Computed values

When a two-dimensional structure of As2Se2S is calculated with DFT-PBEsol, the CBM depth below vacuum is 3.80 eV.

When a (110)-oriented surface of tetragonal bismuth tantalate (BiTaO4) (space group I4_1/amd) (5.3 Å thick film) is calculated with HSE06@PBE, the CBM depth below vacuum is 3.88 eV.

We ran DFT-PBE on the (11-20) surface of Pb2STe (space group R-3m) (4.4 Å film) and found that its CBM depth below vacuum is 3.32 eV.

When the (0001) surface of Sc2O3 (space group P-3m1) (5.6 Å film) is calculated with DFT (r2SCAN), the CBM depth below vacuum is 2.95 eV.

When a (010)-oriented surface of orthorhombic magnesium orthosilicate (Mg2SiO4) (space group Pbam) (8.8 Å thick film) is calculated with DFT-PBEsol, the CBM depth below vacuum is 2.30 eV.

When a (010)-oriented surface of zuktamrurite (iron diphosphide) (14.1 Å thick film) is calculated with r2SCAN+rVV10 (remark: doubtful), the CBM depth below vacuum is 5.22 eV.

We ran DFT-PBEsol on trigonal Ga2NP (11-20) (space group P3m1) (7.1 Å thick film) and found that its CBM depth below vacuum is 4.38 eV.

We ran HSE06@PBE on a two-dimensional structure of ε-gallium selenide (4L) and found that its CBM depth below vacuum is 3.77 eV. In the lab, GaSe (phase not stated) shows an electron affinity of 3.35 eV.

We ran HSE03 on 2H-germanium (0001) (H-capped slab of thickness 6.6 Å) and found that its CBM depth below vacuum is 3.61 eV.

When antifluorite potassium sulfide (111) (17.0 Å thick film) is calculated with HSE06@PBE, the CBM depth below vacuum is 0.97 eV.

We ran DFT (LDA) on a sheet of Sn3SSe5 (space group P31m) (2 layers) (remark: doubtful) and found that its CBM depth below vacuum is 5.63 eV.

When a two-dimensional structure of ordered Bi3SbSe3.5S2.5 is calculated with DFT-PBE (remark: doubtful), the CBM depth below vacuum is 5.06 eV.

When a two-dimensional structure of orthorhombic WSeTe (space group Pnnm) (2L) is calculated with HSE06@PBE, the CBM depth below vacuum is 3.31 eV.

We ran r2SCAN+rVV10 on a sheet of HfSn3Se8 (space group P-3m1) (3 layers) and found that its CBM depth below vacuum is 5.78 eV.

We ran AM05 on orthorhombic AlGaInSb3 (100) (space group Imm2) (8.9 Å thick film) and found that its CBM depth below vacuum is 3.71 eV.

We ran PBE+D3(BJ) on a two-dimensional structure of monoclinic ZrSSe (space group C2/m) (1 monolayer) and found that its CBM depth below vacuum is 5.31 eV.

When orthorhombic SnSi2Ge3 (010) (space group Imm2) (H-capped slab of thickness 6.1 Å) is calculated with DFT (r2SCAN), the CBM depth below vacuum is 3.14 eV.

When ullmannite-type PdSbS (001) (12.5 Å thick film) is calculated with DFT-PBE, the CBM depth below vacuum is 4.76 eV.

We ran DFT-PBEsol on the (010) surface of TaNbO5 (space group Cm) (9.6 Å film) and found that its CBM depth below vacuum is 4.08 eV.

We ran DFT-PBE on As substituting for S in a sheet of GaS (1 in 18) and found that its CBM depth below vacuum is 5.45 eV.

We ran DFT-PBEsol on a sheet of PbSe and found that its CBM depth below vacuum is 3.25 eV.

We ran DFT (r2SCAN) on monoclinic Ge2Si (100) (space group C2/m) (H-capped slab of thickness 17.8 Å) and found that its CBM depth below vacuum is 3.42 eV.

When tetragonal ordered ZnSe0.5Te0.25S0.25 (100) (space group I-42m) (11.4 Å thick film) is calculated with DFT-PBEsol, the CBM depth below vacuum is 4.15 eV.

We ran DFT-PBEsol on the (110) surface of chalcopyrite MgSiN2 (space group I-42d) (4.9 Å film) and found that its CBM depth below vacuum is 3.04 eV.